Computed values

Sn3S [#182] | HISS+SOC | theoretical bandgap energy: 0.0 eV
NaCNS [Pbcm] | HSE06@PBE | theoretical bandgap energy: 5.4 eV
InSbSSe2 [#156], uniaxial strain ε = +1% along [11-20] | M05-2X | theoretical bandgap energy: 2.8 eV
fergusonite NbLuO4 [#15], lattice parameters set to DyNbO4 values | HISS | theoretical bandgap energy: 6.1 eV
Ru7Ni [Fm-3m] | WC | theoretical bandgap energy: 0.0 eV
VSiSe [#129], lattice parameters set to NbSiSe values | r2SCAN+rVV10 | theoretical bandgap energy: 0.0 eV
Ga3In2As4Sb [#160] | DFT (PBEsol) | theoretical bandgap energy: 0.0 eV
IrRuVSi3 [#25] | HSE03 | theoretical bandgap energy: 0.0 eV